First-principles data

Task: estimate the BEEF-vdW on rev-vdW-DF2 geometries result for an ordered monolayer of the phosphonic acid C12H27O3P (R-PO(OH)2 → RPO3H* + ½ H2, R = dodecyl) on clean Cu(100) single-crystal surface (areal density 5.26 nm⁻², 2-molecule supercell) (remark: not checked against measurements; a proton has passed between the heads, so the equation gives their average form).
Answer: ΔE_rxn per molecule (vs uncoated surface + gas, negative if favourable) -1.90 eV